Calculated properties

formula & space group & case & functional & remark & result & measured \\
\hline
Hg$_3$WN$_4$ & I$\bar{4}$2m & -2% uniaxial strain along [001] & HSE & - & calculated E$_g$ (direct) 1.523 eV & - \\
Ti$_5$V$_2$ & I4/mmm & - & optB88-vdW & - & electronic DOS in a window of about ±0.2 eV centered on the Fermi energy 1.730 states/eV per atom & - \\
BaMg$_2$LaFe & P4/mmm & -1% biaxial strain in the (001) plane & HSE & - & electronic DOS in a window of about ±0.2 eV centered on the Fermi energy 0.489 states/eV per atom & - \\
Ti3Te4 & R-3 & +2% biaxial strain in the (0001) plane & r²SCAN & - & strain energy per atom 2.793 meV per atom; mean biaxial stress (tension positive) 0.770 GPa & - \\
C$_{11}$H$_{17}$NS$_3$ & P1 & - & GW (G0W0@r²SCAN) & - & calculated E$_g$ (direct) 5.884 eV & - \\
Mg$_3$CdPbSeTe$_4$ & Cm & - & GGA-PBEsol & - & Debye temperature Θ$_D$ from the average sound velocity 100.1 K & - \\
CoNi$_6$Sb & P4/mmm & - & PET-OMat-S (machine-learned potential) & - & volume per atom 11.9 A^3/atom & - \\
Al3InN4 & Pm-3m & - & TASK & - & calculated E$_g$ (direct) 5.188 eV & - \\
Hf$_4$ScGaN$_2$ & P$\bar{6}$m2 & +1% uniaxial strain along [1-100] & r²SCAN & - & calculated band gap 0.00 eV & - \\
Mg$_2$Fe$_3$Ge & R$\bar{3}$m & - & AM05+SOC & - & electronic DOS in a window of about ±0.2 eV centered on the Fermi energy 0.908 states/eV per atom; maximum local spin moment 1.977 μ_B; largest single-atom μ$_{orb}$ (magnitude) 0.058 μ_B & - \\
lanthanum fluoride & P6$_3$/mmc & - & GW (G0W0@PBEsol) & - & calculated E$_g$ (direct) 10.77 eV; optical transition energy (median) 16.21 eV & LaF3 (P-3c1): band gap 10.0 eV (approximate) \\
Ga$_5$C$_3$N & P6$_3$mc & on the lattice of Al5C3N & r²SCAN & - & arithmetic mean of the Voigt and Reuss shear moduli 118.0 GPa; isotropic Young's modulus in the Voigt–Reuss–Hill (VRH) scheme 300.9 GPa; second-order elastic constant C$_{11}$ 394.9 GPa; second-order elastic constant C$_{12}$ 166.0 GPa; second-order elastic constant C$_{13}$ 112.1 GPa & - \\
HfCr$_4$Zn$_3$ & P4/mmm & - & r²SCAN & not the ground state & lowest ω$_{opt}$(Γ) (< 0 if imaginary) 78.56 cm^-1 & - \\
dinickel germanide & P$\bar{6}$2m & on the lattice of Pt2Ge & HISS+SOC & - & calculated band gap 0.00 eV & - \\
Ba$_3$SrNb$_2$O$_9$ & P$\bar{3}$m1 & +1.2% uniaxial strain along [11-20] & vdW-DF2 & - & calculated E$_g$ (direct) 2.954 eV & - \\
Nb$_2$Fe$_7$ & Fmmm & - & GGA-PBEsol & doubtful & electronic DOS in a window of about ±0.2 eV centered on the Fermi energy 1.015 states/eV per atom & - \\